DFT results

1. RhIn$_{2}$ (space group Fm$\bar{3}$m): DFT (PBEsol) density of states within about 0.2 eV of the Fermi energy 0.514 states/eV per atom, mean Fermi speed 8.478 10⁵ m/s, G$_{VRH}$ 31.89 GPa, E$_{VRH}$ 87.15 GPa, elastic stiffness c11 150.2 GPa, elastic stiffness c12 87.76 GPa
2. γ-MoNi$_{3}$: HISS density of states within about 0.2 eV of the Fermi energy 0.417 states/eV per atom